Calculated properties

RuPtYBa3O9 (C2/m), at 600 K; DFT (r2SCAN); lattice thermal conductivity (κ_l) along [100]: 1.2 W/m-K; κ_L along b: 1.2 W/m-K; κ_ph ∥ c: 1.1 W/m-K
Pd2ZrO6 (P-31m), at 600 K; DFT (r2SCAN); phonon thermal conductivity (κ_ph): 11 W/m-K; isotope-pure lattice thermal conductivity (LTC): 11 W/m-K; lattice contribution to the thermal conductivity with 100 nm grains: 7.5 W/m-K; lattice thermal diffusivity (D_lat): 3.2 mm²/s; heat capacity at constant volume (C_v): 3.36 MJ/(m³ K); heat-capacity-weighted anharmonic linewidth-to-frequency ratio in percent: 1.6